Computed values

With r²SCAN, we obtain for B27 TiSi a density of states within about 0.2 eV of the Fermi energy of 0.265 states/eV per atom.
Calculations on lead germanide (PbGe3) [No. 63] with HSEsol yield a calculated bandgap energy of 0.00 eV.
Calculations on aluminum replacing silicon in β-Si3N4 (1/12 substitution) with PBEsol (remark: doubtful: the moment doesn't fit the electron count, so bands are partly filled on this k-mesh) yield a net spin magnetisation per cell of 0.776 μ_B and a largest local magnetic moment (spin contribution) of 0.129 μ_B.
Calculations on A15 Nb3Ga with PBEsol yield a cell length a of 5.118 Å. As measured, it has a = 5.171 Å (Cr3Si type, annealed).
With PBEsol, we obtain for sulfur replacing fluorine in rhombohedral GaF3 (with 4.17% sulfur) a cell length a of 5.053 Å, a lattice constant c of 13.38 Å, a mean distance between the dopant and its 2 nearest neighbours of 2.273 Å and a change in average atomic volume of 4.650 %.
With PBEsol, we obtain for L12 AgAu3 [No. 221] a density of states within about 0.4 eV of the Fermi energy of 0.271 states/eV per atom, a GH of 30.33 GPa, a Young's modulus (Voigt–Reuss–Hill average) of 85.61 GPa and a mixing enthalpy (reference states: Au and Ag, both in space group Fm-3m) of -47.45 meV/atom.
Calculations on the (010) surface of NbWO4 [Cmmm] (14.1 Å film) with PBEsol yield a surface formation energy of 1.19 J m-2.
With LAK, we obtain for the (010) surface of indium gallium antimonide (In2GaSb3) [No. 44] (film thickness 20.3 Å) (remark: doubtful: it includes the strain energy of another functional's geometry) a surface formation energy of 0.47 J m-2.
Calculations on a neutral gallium vacancy defect in ordered In0.5Ga0.5S [No. 187] (simulation box of 32 atoms) with PBE+D3(BJ) yield an average nearest-neighbor outward relaxation at the defect site of 0.106 Å and a maximum atomic displacement in the host lattice of 1.021 Å.
With RPBE, we obtain for titanium indium oxide (TiInO3) [No. 161] (remark: doubtful: it includes the strain energy of another functional's geometry) a formation energy per atom of -2.04 eV/atom.
Calculations on the B20 MnSi (001) surface (film thickness 8.9 Å) with LDA (remark: doubtful: it includes the strain energy of another functional's geometry) yield a surface formation energy of 2.85 J m-2.
Calculations on the corundum-type Rh2O3 (0001) surface (film thickness 7.0 Å) with PBE yield a mean nearest-neighbour (NN) spacing of 1.994 Å, a geometric slab thickness excluding atomic radii of 5.753 Å and a shortest interatomic distance of 1.938 Å.
With LAK, we obtain for a (101) film of GeO2 (about 7 Å thick, with S for the outermost O) an ionization potential (IP) of 6.63 eV.
Calculations on Hf3As2S3 [No. 189] with PET-OMat-S (machine-learned potential) yield a GH of 36.56 GPa, a Young's modulus (Voigt–Reuss–Hill average) of 97.33 GPa, a C11 of 221.3 GPa, a C12 of 103.5 GPa, a C13 of 29.90 GPa and a C33 of 142.2 GPa.
Calculations on tin replacing magnesium (site 3 of 3) in ordered Mg0.5Zn0.5O [No. 6] (1/6 substitution) with r²SCAN yield a cell length a of 4.591 Å, a b of 3.261 Å, a lattice constant c of 9.872 Å, a mean distance between the dopant and its 4 nearest neighbours of 2.249 Å and a change in average atomic volume of 4.144 %.
Calculations on the (100) surface of strontium nickel germanide (SrNi2Ge2) [No. 139] (film thickness 8.4 Å) with PBEsol (remark: doubtful: it includes the strain energy of another functional's geometry) yield a surface formation energy of 1.16 J m-2.
Calculations on the (110) surface of LiSi2N3 [Cmc21] (13.8 Å film) with PET-OMAD-S (machine-learned potential) yield a surface formation energy of 1.75 J m-2.
Calculations on the (010) surface of Ta2NbCN2 [Amm2] (4.6 Å film) with PBEsol yield a surface formation energy of 3.64 J m-2.
With LDA, we obtain for the Al2CO (010) surface [No. 46] (film thickness 7.8 Å) an ionization potential (IP) of 4.46 eV.
Calculations on a neutral silicon vacancy defect (site 5 of 5) in CSi7 [No. 38] (simulation box of 32 atoms) with GFN1-xTB (tight binding) yield a density of states within about 0.4 eV of the Fermi energy of 0.246 states/eV per atom.
With PBE, we obtain for the (010) surface of Ca-Pd-Cd compound Ca2PdCd [No. 38] (film thickness 8.3 Å) an E_vac − EF of 2.81 eV.
Calculations on the ordered Ge0.5Si0.5O2 (001) surface [No. 13] (film thickness 7.0 Å) with PBE yield an ionization potential (IP) of 7.20 eV.
Calculations on a 2D sheet of silver cadmium antimonide (AgCdSb3) [No. 107] (number of layers: 1) with rVV10 yield a cleavage energy of 0.54 J m-2.
With PBE+D3(BJ), we obtain for In6Se3TeS2 [No. 8] a mh* (harmonic average over directions) of 0.168 m₀, a GH of 14.37 GPa, a Young's modulus (Voigt–Reuss–Hill average) of 36.34 GPa, a highest Γ-point phonon frequency of the simulation cell of 277.5 cm^-1 and a formation energy referenced to the R3m phases of In2SeS and In2SeTe of -2.971 meV/atom.
Calculations on Ba4ZrSnTi2O12 [No. 25] with rigid-ion Morse (force field) (remark: doubtful) yield an average volume per atom of 13.6 A^3/atom.
Calculations on the (11-20) surface of barium cadmium antimonide (BaCd2Sb2) [No. 164] (film thickness 9.7 Å) with PBE yield an ionization potential (IP) of 3.79 eV.
With vdW-DF2, we obtain for Zr8C3N5 [No. 8] a density of states within about 0.4 eV of the Fermi energy of 0.276 states/eV per atom.
With HSE06, we obtain for a sheet of Ga3P3H2 [R3m] (1 layer) (remark: doubtful) an ionization potential (IP) of 4.00 eV.
Calculations on the (10-10) surface of 2H-GaCuO2 [P63/mmc] (13.1 Å film) with HSE06+D3(BJ) yield a conduction band minimum below the vacuum level of 3.92 eV.
Calculations on the wurtzite AlP (11-20) surface [No. 186] (film thickness 7.8 Å) with r²SCAN yield an ionization potential (IP) of 6.14 eV.
With PBE, we obtain for neutral hydrogen in an interstitial position in matlockite-type YOCl (24-atom cell, chemical potentials of the pure elements) a defect formation enthalpy ΔHf of 3.79 eV.
With PBE+D3(BJ), we obtain for antimony replacing selenium (site 3 of 3) in ordered PtS0.5Se1.5 [No. 156] (with 16.7% antimony) a cell length a of 3.753 Å, a lattice constant c of 9.531 Å, a mean distance between the dopant and its 3 nearest neighbours of 2.618 Å and a change in average atomic volume of 1.403 %.